DFT results

Q: What does PBEsol+DMFT give for SnCoSc₂ (P4/mmm, tetragonal)?
A: The highest long-lived on-site d-electron moment in the paramagnetic (PM) phase is 0.444 Bohr magnetons, the largest instantaneous d-shell moment m_inst is 1.474 Bohr magnetons and the quasi-particle mass in units of the bare band mass is 1.489.